Calculated properties

| compound | space group | case | method | remark | result |
|---|---|---|---|---|---|
| hydrogen interstitial defect in a-Ga-Zn-O, Ga/Zn = 1/1 | - | number of atoms: 162, sample index: 1 | HISS + transition-state theory with r2SCAN prefactors | a learned potential made the glass; the activation energy is too high, to judge by measurements | log10 of the diffusion pre-exponential factor D$_{0}$ in cm²/s, charge state +1, 100 to 400 °C -0.1 |
| orthorhombic NiSi | Pnma, #62 | Ag randomly substituted for Ni, Ni-site fraction 24%, overall site fraction 12.0/100 | LDA on PBEsol geometries | - | N(E$_{F}$) 0.35 states/(eV atom) |
| the gas-phase reaction Ti(NEt2)(OMe)3 → Ti(OMe)3 + NEt2 | - | - | a collision-limit estimate on r2SCAN-D4//PBE0-D3(BJ) | not checked against measurements | log10(k∞,max/s⁻¹) at 200 °C -11.7; log10(k∞,max/s⁻¹) at 300 °C -6.1; log10(k∞,max/s⁻¹) at 400 °C -2.2 |
| bare Co(0001) substrate | - | ordered monolayer of the phosphonic acid C12H24F3O3P (R-PO(OH)2 → RPO3H* + ½ H2, R = 12,12,12-trifluorododecyl), molecules packed at 4.76 per nm², 1 to a cell | optB88-vdW on rev-vdW-DF2 geometries | not checked against measurements; noisy by about 0.05 eV | φ (uncoated substrate) 5.24 eV |
| monoclinic ZrO$_{2}$ | - | Ga–Ga complex ($\mathrm{Ga_{Zr}}$–$\mathrm{Ga_{Zr}}$), charge -1, spin 1/2, about C1 symmetry, nucleus: O with 2 Zr at 2.02 to 2.04 Å and 1 Ga at 2.07 Å, 2.56 Å from the atom with the most spin | DD-PBE0 on HSE06 geometries | this charge is never the stable one | isotropic ¹⁷O hyperfine constant A$_{iso}$ -7.63 MHz; ¹⁷O dipolar hyperfine coupling T (A∥ = a$_{iso}$ + 2T) -8.43 MHz; oxygen-17 quadrupole coupling constant (QCC) -0.87 MHz; local spin population from Voronoi analysis 0.047 electrons |
| a-Ga-Zn-O (cation ratio Ga:Zn = 2:1) | - | O atom (neighbours Ga at 1.85 Å (which has 4 O), Ga at 1.87 Å (3 O), Zn at 2.15 Å (5 O); 3.6 Å from the defect) at an O vacancy holding one H (charge 0; as H on metal; the missing O was bonded to 2 Ga and 1 Zn; nearest metals Ga at 1.8 Å, Ga at 1.9 Å, Zn at 3.3 Å, Ga at 3.3 Å and Ga at 3.3 Å) | r2SCAN | not checked against measurements; a learned potential made the glass; the structure isn't a minimum in HSE06; it may ionize in a larger cell; this form is never the stable one in HSE06 | isotropic component of the ¹⁷O hyperfine tensor -67.0 MHz; principal value of A(¹⁷O) with the smallest magnitude -53.7 MHz; intermediate-magnitude principal value of the ¹⁷O hyperfine tensor -54.4 MHz; ¹⁷O hyperfine tensor eigenvalue of greatest magnitude -93.0 MHz |
| an adatom of Zr on free-standing monolayer h-BN | - | - | HSE06 | the conduction band edge is a weakly bound state; such values missed their lab check | (2+/+) charge transition level below the CBM 6.75 eV; (+/0) charge transition level below the CBM 3.14 eV |
| α-cristobalite SiO$_{2}$ (101) with silanol number α$_{OH}$ = 4.9 nm⁻² (single silanols) | - | N atom (in C4H12NO3Si; bonded to 2 C and Si; accepting an H bond from O) of the adsorbed product of the step O-SiH2(NEt2)* + O3 → O-SiH(NEt2)(OOOH)* (earlier: SiH2(NEt2)2 binds at O-H and loses NEt2 as HNEt2), at a coverage of 0.61/nm² | r2SCAN ΔSCF on r2SCAN+rVV10 geometries | not checked against measurements; the product may have lower forms | N 1s core-level BE shift referenced to N bonded to 2 C and Si in the isolated BDEAS precursor 0.82 eV; initial-state part of the N 1s shift (relative to N bonded to 2 C and Si in gaseous SiH2(NEt2)2) 1.44 eV; final-state (screening) part of the N 1s shift (relative to N bonded to 2 C and Si in gaseous SiH2(NEt2)2) -0.62 eV |
| amorphous InGaZnO_x (In/Ga/Zn molar ratio 2/3/1) | - | Ga atom (bonded to 4 O at 1.78 to 1.87 Å), undefected host, quenched structure no. 4 | LAK on r2SCAN geometries | such values missed their lab check; a learned potential made the glass | ⁷¹Ga quadrupole coupling constant (C_Q) -15.6 MHz |
| corundum-type Ga$_{2}$O$_{3}$ | - | Se-on-O substitution ($\mathrm{Se_{O}}$) | G0W0@r2SCAN + r2SCAN relaxation energies | an unsure finite-size correction; the host's gap may be too narrow; not converged with the cell's size; not checked against measurements | (6+/5+) charge transition level above the VBM 0.87 eV; (5+/4+) charge transition level above the VBM 1.41 eV; (4+/0) charge transition level above the VBM 2.21 eV |
| transition state of the gas-phase ligand exchange Cu(acac)2 + SiCl4 → Cu(acac)Cl + SiCl3OC(CH3)(CHC(CH3)(O)) | - | doublet path, step 2 of 2; acac: acetylacetonate | ωB97X-D3(BJ) | - | r(Si–O) for the bond made in the reaction 1.67 Å; Mayer bond order of the Si–O bond formed in the reaction 1.02 |
| 2H-MoSe$_{2}$ (space group P63/mmc) with Fe replacing 4.17% of the Mo atoms (6.7×10²⁰ cm⁻³) | - | bulk van der Waals crystal, ordered neutral dopants, lattice fixed at undoped-host r2SCAN+rVV10 values, mm2 (C2v) site, without spin-orbit coupling | r2SCAN on r2SCAN+rVV10 geometries | not checked against measurements; another form is close in energy, and other methods may prefer it | iron character of the conduction band edge 11 %; exchange splitting of the conduction band minimum (minority minus majority spin) -0.059 eV |
| V_N near the interfaces of Si$_{3}$N$_{4}$ on polar-terminated GaN | - | 3.7 Å into amorphous Si$_{3}$N$_{4}$ from interface 2 (N face, (000$\bar{1}$), of GaN), site bonded to 3 Si | HSE06 | one site in one model | spin-only total magnetic moment of the supercell, charge state -1 0.00 μB; nearest Si–Si spacing across the vacancy for q = -1 2.25 Å |
| rutile SnO2 | P42/mnm | Al on Sn's site next to Al on Sn's site, charge -1, spin 1/2, about Cs symmetry, nucleus: Al with 6 O at 1.87 to 2.16 Å, part of the defect, 2.16 Å from the atom with the most spin | HSE06 | the isotropic part lacks core polarization | a$_{iso}$(²⁷Al) -10.9 MHz; axial part b of the aluminum-27 hyperfine interaction (A∥ = A$_{iso}$ + 2b) 0.89 MHz |
| gas-phase abstraction pathway from Ti(CH$_{3}$)Cl$_{3}$ + CH$_{3}$ to Ti(CH$_{3}$)Cl$_{2}$ + CH$_{3}$Cl | - | - | r2SCAN-D4//ωB97X-D3(BJ) | the same calculation in ωB97M-V missed its lab check on activation energies; the saddle lies below the separated products | doublet TS enthalpy relative to isolated reactants (T = 298 K) 45.0 kJ/mol |
| a-Ga-Zn-O (cation ratio Ga:Zn = 5:1) | - | O atom (bonded to 2 Ga and 1 Zn; 2.80 Å from the defect) at an O vacancy (charge +2; the missing O was bonded to 2 Ga and 1 Zn; nearest metals Ga at 1.6 Å, Ga at 2.4 Å, Zn at 2.8 Å, Ga at 3.4 Å and Ga at 3.6 Å) | LAK on r2SCAN geometries | such values missed their lab check; a learned potential made the glass | ¹⁷O QCC (C_Q) 5.54 MHz |
| cubic Y$_{2}$O$_{3}$ | Ia$\bar{3}$, #206 | native O interstitial ($\mathrm{O_{i}}$), M$_{tot}$ = 0 μ_B at q = +2, M$_{tot}$ = 1 μ_B at q = +1 | DD-r2SCAN | one vibration describes it poorly; from an extrapolated curve; such values missed their lab check | Huang-Rhys parameter for charge state +2, from the relaxed geometry of charge state +1 36 |
| clean InAs(001)-β2(2×4) | - | reaction Ga(CH3)3(g) → Ga(CH3)2* + CH3* (dissociative adsorption; Ga(CH3)2 goes to the As atom and CH3 to the In atom) at a threefold atom at the trench's edge and the dimer atom that it bears (bare In and bare As), 2.96 nm² cell | r2SCAN+rVV10 | not checked against measurements | adsorption energy of the reactant before it reacts (negative values mean binding) -0.83 eV; ΔE$_{rxn}$ from the separated reactants to the product -1.18 eV |
| Si(110), with one H on each top Si atom | - | etch step (*Si)(*SiH)2Si• + SF4(g) → (*Si)(*SiH)2SiF + SF3(g) (the dangling bond taking F from SF4), 1.25 nm² cell | r2SCAN+rVV10 | a structure isn't fully relaxed | zero-point energy correction to the reaction energy from separated reactants to separated products -0.04 eV |
| a free-standing (0001) film of 6 cation layers cut from wurtzite (P63mc) GaN | - | 2×2 cell, with 1 × (Cl⁻ added on the positive face and H⁺ added on the negative face) per 35 Å² cell | r2SCAN+rVV10 | not checked against measurements; unsure, as the film's gap is nearly or fully closed in r2SCAN+rVV10; without spin, though a triplet is lower in r2SCAN+rVV10; includes the effect of the field from its faces' net charge; it may have no barrier to the lower form; only metastable | surface excess energy per unit area relative to the parent crystal and gaseous HCl at 0 K, averaged over both sides 2.169 J m⁻²; energy relative to bulk wurtzite (P63mc) and isolated HCl at 0 K 396.4 meV per cation; adsorption energy ΔE$_{ads}$ of HCl on the bare slab, normalized per pair of surface charges added (negative if stabilizing) -5.863 eV; energy relative to the most stable structure found for this film 67 meV per cation |
| clean InSb(110) surface | - | neutral S atom on Sb's site, cell cross-section 1.80 nm² parallel to the surface | r2SCAN+rVV10 | - | Bader charge of S in the top atomic layer -0.97 e; Bader partial charge on sulfur in the 2nd atomic layer -0.99 e; Bader charge of S in the second subsurface layer -0.97 e; q$_{Bader}$(S), fourth atomic layer -0.96 e; Bader charge of the S atom in the sixth atomic layer -0.96 e |
| Os | P63/mmc | free-standing 0.65 nm thick (0001) film, 3 atomic layers, with 7.7 Cl atoms/nm² adsorbed in an ordered layer on the top face, 300 K, current along [11-20] | RPBE on rescaled r2SCAN geometries | not checked against measurements; the adsorbed atoms are so close that they probably repel and overlap | width-normalized ballistic conductance at ΔE$_{F}$ = -0.2 eV 9.45 G₀/nm; width-normalized ballistic conductance at ΔE$_{F}$ = -0.1 eV 9.13 G₀/nm; width-normalized ballistic conductance at ΔE$_{F}$ = +0.1 eV 9.36 G₀/nm; width-normalized ballistic conductance at ΔE$_{F}$ = +0.2 eV 9.58 G₀/nm |
| a single B adatom on Cu(100) | - | - | r2SCAN+rVV10 | not checked against measurements | adsorption energy relative to the free atom (negative = bound) -5.558 eV |
| GaAlSb2 | P-4m2 | interstitial N, an ordered alloy | r2SCAN+rVV10 | - | distance between N and its nearest neighbor Al in the 0 charge state 1.82 Å; distance between N and its nearest neighbor Al in the -1 charge state 1.80 Å |